First-principles data

| Compound | System | Method | Remark | Bond distance R(Zr–O) [Å] | Shortest Zr–C bond length [Å] | max. Zr-C bond distance [Å] | Closest Zr–O contact distance to the surface [Å] | d_max(Zr–O) to the surface [Å] | Height along the surface normal, measured from the adsorbate-free slab's topmost heavy atom [Å] |
|---|---|---|---|---|---|---|---|---|---|
| hydroxylated monoclinic ZrO2(-111), with 4.5 bridging OH per nm² | Zr atom (in C5H6OZr; bonded to O and 5 C, and to 3 O of the surface) of the adsorbed product of the step (O)2Zr(C5H5)(NMe2)* + H2O → (O)2Zr(C5H5)(OH)* + HNMe2 (earlier: ZrCp(NMe2)3 binds at O-H and loses NMe2 as HNMe2, then the grafted group loses NMe2 as HNMe2 to another O-H), coverage 0.75 per nm² | r2SCAN+rVV10 | the product may have lower forms | 2.18 | 2.53 | 2.59 | 1.92 | 2.25 | 0.8 |